When a bilayer of GaSe-type In2SSe (S-In-In-Se from the bottom) on InSe in AbbA CaaC stacking (stacking order: bottom → top, anions: uppercase, in-plane lattices: strained to match) is calculated with r²SCAN+rVV10 (remark: not checked against measurements), the energy referenced to the AbbA BccB configuration is 0.36 meV per unit cell, the vdW gap d$_{vdW}$ (atomic plane to atomic plane) is 3.064 angstrom, the electrostatic potential difference (vacuum above minus vacuum below) is 107.1 mV, the in-plane rigid-layer mode frequency is 13.6 1/cm, the out-of-plane rigid-layer mode frequency is 23.6 1/cm and the electron transfer from the bottom layer to the top layer is 1.16 ×10¹² cm⁻².
We ran HSE06-D3(BJ) on r²SCAN+rVV10 geometries on a stack of two identically oriented InSe monolayers with a lateral offset midway between those of AbbA BccB and AbbA CaaC (biaxial strain ε = +2%, site order: bottom to top, uppercase = anion) (remark: not checked against measurements; sensitive to the layer spacing, which this method didn't relax) and found that its energy referenced to the AbbA BccB configuration is 32.76 meV per unit cell.
When a parallel bilayer of GaSe-type AlTe on InSe in AbbA AbbA stacking (stacking order: bottom → top, anions: uppercase, in-plane lattices: strained to match) is calculated with HSE06-D3(BJ) on r²SCAN+rVV10 geometries (remark: not checked against measurements; sensitive to the layer spacing, which this method didn't relax), the energy referenced to the AbbA BccB configuration is 135.72 meV per unit cell.
We ran optB86b-vdW on a stack of two identically oriented GaS monolayers with a lateral offset midway between those of AbbA BccB and AbbA CaaC (stacking notation starts at the bottom, capitals mark anions) (remark: not checked against measurements; sensitive to the choice of valence shells) and found that its energy referenced to the AbbA BccB configuration is 13.56 meV per unit cell and its vdW gap d$_{vdW}$ (atomic plane to atomic plane) is 3.233 angstrom.